Crystal; System; Functional; Remark; O K-edge absorption intensity at the top of peak 1 of 2 (as a cross section) [Mb]; X-ray absorption cross-section σ at the 2nd of 2 O K-edge peaks [Mb]
amorphous Ga-Zn oxide (Ga:Zn = 1:1); O atom (neighbours Ga at 1.85 Å (which has 4 O), Ga at 1.96 Å (5 O), Zn at 2.03 Å (4 O)), defect-free, quenched sample 4, 1 eV broadening, energy scale calibrated to ZnO's measured peak; r2SCAN with a full core hole; "not checked against measurements; a learned potential made the glass"; 1.18; 0.33